- (2,4-dimethylpentadienyl)(ethylcyclopentadienyl)ruthenium adsorbed on bare Mo(110), adsorbed without dissociation, 0.89/nm²: r2SCAN+rVV10 (remark: this method missed its lab check; partly dissociated, with a bond stretched by over 18%) ΔE<sub>ads</sub> (negative means binding) -3.60 eV
- intralayer Ti interstitial in free-standing monolayer 1T-HfS<sub>2</sub>: HSE06 (remark: depends on the cell's size; the same atoms are lower as another defect; not checked against measurements) E<sub>f</sub>^0 referenced to hcp titanium 1.63 eV